Calculations on ClF$_{3}$/m-ZrO$_{2}$(-111) (clean surface) (0.75 intact molecules per nm²) with r2SCAN+rVV10 (remark: at best metastable, as a reacted form is lower in r2SCAN+rVV10) yield a shortest bond from adsorbate F to surface Zr of 2.25 Å, a shortest bond from adsorbate Cl to surface O of 1.90 Å and a largest change in Cl-F bond length on adsorption of 0.191 Å.